Computed values

The reaction OH(surface) + HF(g) → F(surface) + H2O(g) on α-quartz SiO2(0001) with 9.7 geminal silanols per nm², after replacing 9.7 OH per nm² by F (1.44 nm² cell) was studied in r²SCAN+rVV10 (remark: not checked against measurements), where its mean reaction energy (from zero up to this coverage) equals -0.21 eV and its mean reaction energy (from 6.3 per nm² up to this coverage) equals -0.22 eV.
Within PBEsol, Ce-doped polar orthorhombic ZrO2 (Pca2₁) with Ce on 6.25% of cation sites (film orientation (111), biaxial strain -1%, one Zr30Ce2O64 SQS, switching path: uniform, polar ↔ spacer layer swap) (remark: the same calculation in r2SCAN+rVV10 missed its lab check; real films switch at far lower fields) is found to have an intrinsic coercive field from the path's steepest slope (forward) of 8.1 MV/cm and an intrinsic coercive field from the path's steepest slope (backward) of 8.3 MV/cm.
the ionizing collision of an electron with a free AsHBr molecule producing AsH + Br⁺ + 2e was studied in PBE0-D3(BJ)//ωB97X-D3(BJ) (remark: not checked against measurements), where its thermochemical threshold energy at 0 K equals 14.44 eV.
Within ωB97X-D3(BJ), gaseous InCl(NH2)2⁻ (doublet, anion of: diamidochloroindium) is found to have a lowest Hirshfeld spin population on one amido ligand of 0.10 and a highest Hirshfeld spin population on one amido ligand of 0.13.
A surface N atom (bonded to H and Al, and to Mo of the adsorbate; level with the adsorbate-free surface's top heavy atom) beside the adsorbed product of the step N-H* + MoO2Cl2 → N-MoO2Cl* + HCl on AlN(10-10), with one NH2 on each top Al and one H on each top N (coverage 1.08 per nm²) was studied in r²SCAN ΔSCF on r²SCAN+rVV10 geometries (remark: its lab check passed, but had no case like this; the product may have lower forms), where its core-level N 1s binding energy (from the vacuum level of the adsorbate-free surface, calibrated to one measured line) equals 401.32 eV, its core-level N 1s binding-energy shift (relative to the substrate's own line) equals 0.46 eV, its initial-state part of the N 1s shift (relative to the substrate's own line) equals 0.41 eV and its final-state (screening) part of the N 1s shift (relative to the substrate's own line) equals 0.05 eV.
Within r²SCAN+rVV10, GaN (wurtzite), Zr content 12.5% of cation sites, compensating cation vacancies 4.17% of cation sites (single-domain, fully relaxed Ga40Zr6N48 supercell, one special quasi-random structure) (remark: not checked against measurements) is found to have an elastic constant C11 of 301 GPa, an elastic constant C12 of 133 GPa, an elastic constant C13 of 102 GPa, an elastic constant C33 of 282 GPa and an elastic constant C44 of 82 GPa.
the ionizing collision of an electron with a free SeBr4 molecule producing SeBr3 + Br⁺ + 2e was studied in CCSD(T)//ωB97X-D3(BJ) (remark: not checked against measurements), where its thermochemical threshold energy at 0 K equals 12.88 eV.
Within HSE06, a complex of a missing Ge atom and a missing O atom in rutile germanium(IV) oxide (lowest-energy structure taken separately for each charge) (remark: the supercell may bias an open shell's anisotropy; not checked against measurements) is found to have a slope of the formation energy with tensile biaxial strain in the (001) plane (charge -1, Fermi level at the valence band top) of -193 meV/%, a slope of the formation energy with tensile strain under uniaxial stress along [100] (charge -1, Fermi level at the valence band top, minimum over orientations) of -62 meV/% and a slope of the formation energy with tensile strain under uniaxial stress along [100] (charge -1, Fermi level at the valence band top, maximum over orientations) of -44 meV/%.
Within PBE0-D3(BJ)//ωB97X-D3(BJ), the gas-phase ion-pair formation e⁻ + GeCl2(PMe3) → GeCl2⁻ + PMe3⁺ + e⁻ (remark: not checked against measurements) is found to have a thermochemical threshold energy at 0 K of 7.35 eV.
Within LAK on r²SCAN geometries, a Ga atom (with a share of the trapped electrons; neighbours O at 1.88, 1.90 and 1.92 Å; nearest metal In at 2.59 Å; 2.57 Å from the defect) at an O vacancy holding one H (charge -1; as H on metal; the missing O was bonded to 2 Ga and 1 Zn; nearest metals Zn at 1.7 Å, Ga at 1.8 Å, Ga at 2.6 Å, Zn at 2.9 Å and In at 3.2 Å) in amorphous 2:1:2 indium-gallium-zinc oxide (remark: such values missed their lab check; a learned potential made the glass; it may ionize in a larger cell; metals trap two of the electrons, and in HSE06 such forms are almost never as stable as charge +1; includes a lasting rearrangement of the glass) is found to have a quadrupole coupling C_Q of ⁷¹Ga of -20.5 MHz and a field-gradient asymmetry η of 0.53.
La on Ta's site in a stack of amorphous Al2O3 between TaN(001) electrodes with 4.8 more O per nm² (0.8 Å from the electrode's outer plane at interface 1, at a site bonded to 5 N + 1 O, 8.0×10¹³ per cm²) was studied in LAK (remark: one site in one model), where its Bader charge of the La atom equals 2.05 e.
Within LAK on r²SCAN geometries, a Ga atom (neighbours O at 1.85, 1.86, 1.91 and 1.96 Å; nearest metal Ga at 2.78 Å; 1.59 Å from the defect) at an O vacancy (charge +1; the missing O was bonded to 2 Ga and 1 Zn; nearest metals Ga at 1.6 Å, Ga at 1.7 Å, Zn at 2.2 Å, Ga at 2.9 Å and Ga at 3.2 Å) in a-GaZnO (Ga:Zn = 5:1) (remark: not checked against measurements; a learned potential made the glass; the isotropic part lacks core polarization; this form is never the stable one in HSE06) is found to have an isotropic ⁶⁹Ga hyperfine coupling of 840 MHz, a principal ⁶⁹Ga hyperfine value (smallest in size) of 803 MHz, a principal ⁶⁹Ga hyperfine value (middle in size) of 805 MHz and a principal ⁶⁹Ga hyperfine value (largest in size) of 913 MHz.